{"compound": "NiAs-type NiTe(11-20) surface", "system": "6.0 Å film", "method": "SevenNet-l3i5 (machine-learned potential)", "specific surface energy [J/m²]": 0.45}
{"compound": "InGaAl₂S₆(010) surface", "space_group": "Cm", "system": "7.4 Å film", "method": "DFT-PBEsol", "specific surface energy [J/m²]": 0.55}
{"compound": "Na₄IrO₄(001) surface", "space_group": "I4/m", "system": "9.5 Å film", "method": "DFT (r2SCAN)", "remark": "doubtful: it includes the strain energy of another functional's geometry", "specific surface energy [J/m²]": 0.25}
{"compound": "TiCu(110) surface", "space_group": "P4/mmm", "system": "5.6 Å film", "method": "DFT-PBE", "remark": "doubtful: it includes the strain energy of another functional's geometry", "specific surface energy [J/m²]": 1.62}
{"compound": "Bi₂Sb₂Se₃Te₃(010) surface", "space_group": "C2/m", "system": "6.3 Å film", "method": "DFT (LDA)", "remark": "doubtful: it includes the strain energy of another functional's geometry", "specific surface energy [J/m²]": 0.69}
{"compound": "BaCaZr₂O₆(100) surface", "space_group": "Imm2", "system": "5.8 Å film", "method": "DFT-PBEsol", "specific surface energy [J/m²]": 0.99}
{"compound": "PdNiGe", "space_group": "Amm2", "system": "(010) surface, 11.1 Å film", "method": "DFT (r2SCAN)", "remark": "doubtful: it includes the strain energy of another functional's geometry", "specific surface energy [J/m²]": 1.71}
{"compound": "half-Heusler MnPtSb(110) surface", "system": "4.3 Å film", "method": "PET-OMat-S (machine-learned potential)", "specific surface energy [J/m²]": 0.97}
{"compound": "CuPt-ordered GaAlAs2", "space_group": "R3m", "system": "(11-20) surface, 10.1 Å film", "method": "DFT-PBE", "remark": "doubtful: it includes the strain energy of another functional's geometry", "specific surface energy [J/m²]": 0.64}
{"compound": "CoNiAl₂(010) surface", "space_group": "Pmc2₁", "system": "9.8 Å film", "method": "PET-OMat-S (machine-learned potential)", "specific surface energy [J/m²]": 1.80}
{"compound": "PtCuAl₃(11-20) surface", "space_group": "P3m1", "system": "4.2 Å film", "method": "EAM (force field)", "specific surface energy [J/m²]": 1.14}
{"compound": "Ge2ScSbTe5", "space_group": "Cm", "system": "(010) surface, 11.9 Å film", "method": "DFT-PBEsol", "specific surface energy [J/m²]": 0.20}
{"compound": "wurtzite ZnSe(10-10) surface", "space_group": "P6₃mc", "system": "6.9 Å film", "method": "PET-MAD-S 1.6 (machine-learned potential)", "specific surface energy [J/m²]": 0.38, "expt.": "ZnSe (F-43m): surface energy 0.6 J/m² ((110) face, fracture energy, fracture experiments)"}
{"compound": "BaHgO₂(11-20) surface", "space_group": "R-3m", "system": "8.4 Å film", "method": "MACE-MPA-0+D3(BJ) (machine-learned potential)", "specific surface energy [J/m²]": 0.54}
{"compound": "YHfCoNi", "space_group": "Pmc21", "system": "(010) surface, 10.3 Å film", "method": "DFT-PBE", "specific surface energy [J/m²]": 1.44}
{"compound": "RuNiGeSi(001) surface", "space_group": "P2₁", "system": "9.4 Å film", "method": "DFT-PBE", "remark": "doubtful: it includes the strain energy of another functional's geometry", "specific surface energy [J/m²]": 1.51}
{"compound": "PdIn(110) surface", "space_group": "Pm-3m", "system": "9.2 Å film", "method": "DFT-PBEsol", "specific surface energy [J/m²]": 0.92}
{"compound": "VNbS₄(010) surface", "space_group": "Cmmm", "system": "16.6 Å film", "method": "PET-OMat-S (machine-learned potential)", "specific surface energy [J/m²]": 0.15}
{"compound": "zinc-blende InP(110) surface", "space_group": "F-43m", "system": "22.9 Å film", "method": "DFT-PBEsol", "specific surface energy [J/m²]": 0.70, "expt.": "surface energy 0.86 J/m² (single crystal, (110) face, indentation bend fracture)"}
{"compound": "K", "space_group": "Im-3m", "system": "(110) surface, 14.9 Å film", "method": "DFT-PBE", "specific surface energy [J/m²]": 0.11, "expt.": "K (Im-3m): mean surface energy 0.12 J/m²"}
{"compound": "ScVSn₂(100) surface", "space_group": "Pmn2₁", "system": "6.4 Å film", "method": "DFT (r2SCAN)", "remark": "doubtful: it includes the strain energy of another functional's geometry", "specific surface energy [J/m²]": 0.92}
{"compound": "Cd₂ZnS₂Se(100) surface", "space_group": "I-4m2", "system": "4.1 Å film", "method": "DFT-PBEsol", "specific surface energy [J/m²]": 0.34}
{"compound": "Si₂CGe(11-20) surface", "space_group": "R3m", "system": "8.4 Å film", "method": "MACE-MPA-0 (machine-learned potential)", "specific surface energy [J/m²]": 0.68}
{"compound": "Ge₂SeTe(010) surface", "space_group": "Cm", "system": "6.1 Å film", "method": "DFT (LDA)", "remark": "doubtful: it includes the strain energy of another functional's geometry", "specific surface energy [J/m²]": 0.51}
{"compound": "Ga2AsP", "space_group": "Cm", "system": "(010) surface, 5.9 Å film", "method": "DFT-PBE", "remark": "doubtful: it includes the strain energy of another functional's geometry", "specific surface energy [J/m²]": 0.59}
{"compound": "Mg₂STe(11-20) surface", "space_group": "P3m1", "system": "6.4 Å film", "method": "DFT-PBEsol", "specific surface energy [J/m²]": 0.40}
{"compound": "rock-salt TiN", "space_group": "Fm-3m", "system": "(001) surface, 8.4 Å film", "method": "SevenNet-0 (machine-learned potential)", "specific surface energy [J/m²]": 1.41}
{"compound": "rock-salt CdO(001) surface", "system": "7.1 Å film", "method": "DFT (LDA)", "remark": "doubtful: it includes the strain energy of another functional's geometry", "specific surface energy [J/m²]": 0.86, "expt.": "CdO (Fm-3m): mean surface energy 0.5 J/m² (rough surface enthalpy from heat of dissolution of powder, heat of solution calorimetry)"}
{"compound": "Fe2CoNi", "space_group": "Pmmm", "system": "(110) surface, 8.2 Å film", "method": "RPBE", "remark": "doubtful: it includes the strain energy of another functional's geometry", "specific surface energy [J/m²]": 2.23}
{"compound": "dhcp Co(0001) surface", "system": "14.1 Å film", "method": "DFT-PBE", "specific surface energy [J/m²]": 2.10, "expt.": "Co (phase not stated): mean surface energy 2.282 J/m² (high temperature, printed temperature unit doubtful)"}
{"compound": "CrFe₂(001) surface", "space_group": "Fmmm", "system": "17.8 Å film", "method": "DFT-PBEsol", "remark": "not the ground state", "specific surface energy [J/m²]": 2.93}
{"compound": "C40 NbSi₂(0001) surface", "space_group": "P6₂22", "system": "4.4 Å film", "method": "DFT-PBE", "specific surface energy [J/m²]": 2.11}